| crystal | space group | system | theory | result |
|---|---|---|---|---|
| rhombohedral Ge4PbSe3Te2 | R3m, #160 | -1.2% isotropic strain within the (0001) plane | SevenNet-0 (machine-learned potential) | energy relative to the unstrained cell 1.069 meV/atom; mean in-plane stress, positive in tension -0.689 GPa |
| TiWRu2 | P4/mmm | - | PBEsol | density of states within about 0.2 eV of the Fermi level 0.720 states/eV per atom; mean Fermi velocity 4.512 10⁵ m/s; shear modulus (Hill average) 113.3 GPa; Young's modulus (Hill average) 299.6 GPa; elastic constant C11 472.6 GPa; elastic constant C12 143.8 GPa |